DFT results

DFT-r2SCAN gives Ag2SiP2 (space group No. 122) a 11 component of the elastic stiffness tensor in Voigt notation of 165 GPa, a 12 component of the elastic stiffness tensor in Voigt notation of 45.2 GPa, a 13 component of the elastic stiffness tensor in Voigt notation of 71.8 GPa, a 33 component of the elastic stiffness tensor in Voigt notation of 142 GPa, a 44 component of the elastic stiffness tensor in Voigt notation of 46.2 GPa and a 66 component of the elastic stiffness tensor in Voigt notation of 26.6 GPa.

r²SCAN+U predicts that double perovskite WMnCa2O6 has a 46 component of the elastic stiffness tensor in Voigt notation of -0.4 GPa.

DFT-r2SCAN gives FeNi2Se4 (space group No. 12) a 46 component of the elastic stiffness tensor in Voigt notation of -2.4 GPa.

DFT-r2SCAN predicts that Ga3RuSr (space group No. 12) has a 46 component of the elastic stiffness tensor in Voigt notation of 12.0 GPa.

DFT-r2SCAN predicts that Cu4TlSe3 (space group No. 123) has a 11 component of the elastic stiffness tensor in Voigt notation of 83.9 GPa, a 12 component of the elastic stiffness tensor in Voigt notation of 29.1 GPa, a 13 component of the elastic stiffness tensor in Voigt notation of 40.7 GPa, a 33 component of the elastic stiffness tensor in Voigt notation of 69.8 GPa, a 44 component of the elastic stiffness tensor in Voigt notation of 17.3 GPa and a 66 component of the elastic stiffness tensor in Voigt notation of 12.6 GPa.

r²SCAN+rVV10 gives PtNb2S6 (space group No. 12) a 44 component of the elastic stiffness tensor in Voigt notation of 29.7 GPa, a 55 component of the elastic stiffness tensor in Voigt notation of 19.1 GPa, a 66 component of the elastic stiffness tensor in Voigt notation of 11.8 GPa, a 15 component of the elastic stiffness tensor in Voigt notation of 5.0 GPa, a 25 component of the elastic stiffness tensor in Voigt notation of 3.3 GPa and a 35 component of the elastic stiffness tensor in Voigt notation of 20.4 GPa.

DFT-r2SCAN gives Sr2CuO3 (space group Immm) a 44 component of the elastic stiffness tensor in Voigt notation of 78.8 GPa, a 55 component of the elastic stiffness tensor in Voigt notation of 45.5 GPa and a 66 component of the elastic stiffness tensor in Voigt notation of 51.6 GPa.

DFT-r2SCAN gives Sc2NS (space group No. 194) a 11 component of the elastic stiffness tensor in Voigt notation of 282 GPa, a 12 component of the elastic stiffness tensor in Voigt notation of 79.0 GPa, a 13 component of the elastic stiffness tensor in Voigt notation of 79.0 GPa, a 33 component of the elastic stiffness tensor in Voigt notation of 304 GPa and a 44 component of the elastic stiffness tensor in Voigt notation of 116 GPa.

r²SCAN+rVV10 predicts that BaBS3 (space group No. 1) has a 45 component of the elastic stiffness tensor in Voigt notation of -2.8 GPa, a 46 component of the elastic stiffness tensor in Voigt notation of -1.1 GPa and a 56 component of the elastic stiffness tensor in Voigt notation of 0.0 GPa.

DFT-r2SCAN gives ZnPd2Mn (space group No. 47) a 11 component of the elastic stiffness tensor in Voigt notation of 238 GPa, a 12 component of the elastic stiffness tensor in Voigt notation of 130 GPa, a 13 component of the elastic stiffness tensor in Voigt notation of 78.5 GPa, a 22 component of the elastic stiffness tensor in Voigt notation of 195 GPa, a 23 component of the elastic stiffness tensor in Voigt notation of 134 GPa and a 33 component of the elastic stiffness tensor in Voigt notation of 238 GPa.

DFT-r2SCAN gives AlNi6Si (space group No. 123) a 11 component of the elastic stiffness tensor in Voigt notation of 320 GPa, a 12 component of the elastic stiffness tensor in Voigt notation of 171 GPa, a 13 component of the elastic stiffness tensor in Voigt notation of 170 GPa, a 33 component of the elastic stiffness tensor in Voigt notation of 320 GPa, a 44 component of the elastic stiffness tensor in Voigt notation of 148 GPa and a 66 component of the elastic stiffness tensor in Voigt notation of 147 GPa.

DFT-r2SCAN gives Ga3Pt (space group No. 63) a 44 component of the elastic stiffness tensor in Voigt notation of 43.9 GPa, a 55 component of the elastic stiffness tensor in Voigt notation of 73.8 GPa and a 66 component of the elastic stiffness tensor in Voigt notation of 21.9 GPa.

DFT-r2SCAN gives Al4CuRh5 (space group No. 123) a 11 component of the elastic stiffness tensor in Voigt notation of 344 GPa, a 12 component of the elastic stiffness tensor in Voigt notation of 147 GPa, a 13 component of the elastic stiffness tensor in Voigt notation of 150 GPa, a 33 component of the elastic stiffness tensor in Voigt notation of 332 GPa, a 44 component of the elastic stiffness tensor in Voigt notation of 121 GPa and a 66 component of the elastic stiffness tensor in Voigt notation of 124 GPa.

r²SCAN+U predicts that Ca2MnO4 (space group Cmce) has a 44 component of the elastic stiffness tensor in Voigt notation of 122 GPa, a 55 component of the elastic stiffness tensor in Voigt notation of 80.8 GPa and a 66 component of the elastic stiffness tensor in Voigt notation of 64.3 GPa.

DFT-r2SCAN gives K3Ag (space group Fm-3m) a 11 component of the elastic stiffness tensor in Voigt notation of 8.1 GPa, a 12 component of the elastic stiffness tensor in Voigt notation of 6.3 GPa and a 44 component of the elastic stiffness tensor in Voigt notation of 2.4 GPa.

DFT-r2SCAN predicts that NiHf2Ge (space group No. 11) has a 46 component of the elastic stiffness tensor in Voigt notation of 9.0 GPa.